DFT results

formula, system, theory, remark, mole fraction at the temperature giving a vapor pressure of 1 Torr
gaseous WC4F6O4 in the saturated vapor over solid W2(O2CCF3)4, "molecules joined by long bonds, space group P-1, 1 formula unit per primitive cell, hypothetical packing copied from the Mo analogue", rev-vdW-DF2, "this method missed its lab check on differences between like compounds; melting and decomposition are ignored; this method overstates metal-organics' vapor pressures, on average over tenfold; a very soft mode may overstate the entropy and pressure; this functional's sublimation energies depend on the pseudopotentials", 3.3e-48